Simulation summary

r²SCAN+rVV10 run on Cu2SnPS4F (P21), spin-paired calculation finished: computed least direct gap = 1.34 eV
r²SCAN+DMFT at 600 K run on calcium niobium oxide (CaNbO3) (R3c), double counting: following, bands: r2scan, kelvin: 600 finished: magnetic ions' share of the states at the poorer edge of the gap by DMFT, taken as 0 if there is no gap or a wide band sets it = 0.00 %